Calculated properties

1. coincidence interface of CoAl(110) with Si-terminated 3C-SiC(111), matched at 8:11 surface cells, rotated by 12.4°, SiC strained by 3.1% and -3.3%: DFT (PBEsol) (remark: not checked against measurements; an idealized interface; the interface was relaxed in a higher electronic state; its electronic or magnetic state is unsure) work of separation for cleavage within the CoAl, with its interfacial layer left attached 4.30 J/m²